Computed values

## V2CuSi4 [Cmcm]
DFT (PBE) results
lattice constant a: 3.453 Å
lattice parameter b: 29.77 Å
c lattice constant: 3.530 Å

## WSeO6 [P6/mmm, No. 191]
DFT (LDA) results
lattice constant a: 7.163 Å
c lattice constant: 7.331 Å
theoretical density: 5.487 g/cc
average nearest-neighbor distance: 1.838 Å

## WSnS4 [Pmma, No. 51]
PBE+D3(BJ) results
lattice constant a: 11.15 Å
lattice parameter b: 3.351 Å
c lattice constant: 6.428 Å
theoretical density: 5.958 g/cc
average nearest-neighbor distance: 2.442 Å
shortest S–neighbor distance in the first coordination shell: 2.362 Å

## Hf2WTi2C5 [R3m], +1.5% uniaxial strain along [1-100]
DFT (PBEsol) results
lattice constant a: 3.165 Å
c lattice constant: 38.23 Å
theoretical density: 10.55 g/cc
average nearest-neighbor distance: 2.196 Å
shortest W–neighbor distance in the first coordination shell: 2.178 Å
distance from W to its farthest first-shell neighbor: 2.205 Å

## β-silicon nitride, (0001)-plane biaxial strain: -1.5%
DFT (PBE) results
lattice constant a: 7.546 Å
c lattice constant: 2.945 Å
theoretical density: 3.209 g/cc
average nearest-neighbor distance: 1.726 Å
shortest N–neighbor distance in the first coordination shell: 1.723 Å
distance from N to its farthest first-shell neighbor: 1.741 Å
experiment: unstrained Si3N4 (P63/m): density = 3.2 g/cm³ (ceramic, hot-pressed, >95% Si3N4); unstrained Si3N4 (β (hP14), P63/m): a = 7.608, c = 2.911 Å

## Ge3Si3N8 [C2, No. 5], (010)-plane biaxial strain: +0.75%
DFT (PBE) results
lattice constant a: 9.533 Å
lattice parameter b: 6.656 Å
c lattice constant: 6.695 Å
theoretical density: 4.536 g/cc
average nearest-neighbor distance: 1.782 Å
shortest N–neighbor distance in the first coordination shell: 1.748 Å

## VFeN2 [P-4m2]
DFT (PBEsol) results
lattice constant a: 3.061 Å
c lattice constant: 4.217 Å
theoretical density: 5.665 g/cc
average nearest-neighbor distance: 1.850 Å

## LaTiSi2 [Pmn21, No. 31], (001)-plane biaxial strain: -0.5%
DFT (PBE) results
lattice constant a: 3.752 Å
lattice parameter b: 7.721 Å
c lattice constant: 5.440 Å
theoretical density: 5.119 g/cc
average nearest-neighbor distance: 2.631 Å
shortest La–neighbor distance in the first coordination shell: 2.984 Å

## RuOS [Pmn21, No. 31]
DFT (PBEsol) results
lattice constant a: 3.319 Å
lattice parameter b: 5.194 Å
c lattice constant: 4.155 Å
theoretical density: 6.916 g/cc
average nearest-neighbor distance: 1.869 Å
shortest Ru–neighbor distance in the first coordination shell: 2.142 Å

## Sn3Ge2Si9 [R3m, No. 160]
DFT (PBE) results
lattice constant a: 4.039 Å
c lattice constant: 70.58 Å
theoretical density: 3.768 g/cc
average nearest-neighbor distance: 2.450 Å

## EuClI [Pnma, No. 62]
PBE+U results
lattice constant a: 8.316 Å
lattice parameter b: 4.741 Å
c lattice constant: 9.578 Å

## Ca2In2O5 [Ima2, No. 46]
DFT (PBEsol) results
lattice constant a: 14.97 Å
lattice parameter b: 5.872 Å
c lattice constant: 5.747 Å
theoretical density: 5.124 g/cc
average nearest-neighbor distance: 2.121 Å
minimum distance from In to any other atom: 2.033 Å

## Pt2PdNiSi4 [Pm, No. 6], (001)-plane biaxial strain: +1%
DFT (PBEsol) results
lattice constant a: 5.495 Å
lattice parameter b: 3.544 Å
c lattice constant: 5.830 Å
theoretical density: 9.764 g/cc
average nearest-neighbor distance: 2.374 Å
shortest Si–neighbor distance in the first coordination shell: 2.339 Å

## SrTiO3 (strontium titanate) [P4mm, No. 99]
DFT (PBEsol) results
lattice constant a: 3.894 Å
c lattice constant: 3.905 Å
theoretical density: 5.146 g/cc
average nearest-neighbor distance: 2.080 Å
experiment: SrTiO3 (isometric, Pm-3m): density = 5.13 g/cm³ (single crystal)

## CrN [I4/mmm]
DFT (PBE) results
lattice constant a: 2.932 Å
c lattice constant: 4.119 Å
theoretical density: 6.189 g/cc
average nearest-neighbor distance: 2.060 Å
shortest N–neighbor distance in the first coordination shell: 2.060 Å
distance from N to its farthest first-shell neighbor: 2.073 Å
experiment: CrN (fcc, Fm-3m): density = 6.14 g/cm³

## LiDyCo [Pnma, No. 62]
DFT (PBE) results
lattice constant a: 6.725 Å
lattice parameter b: 3.803 Å
c lattice constant: 8.353 Å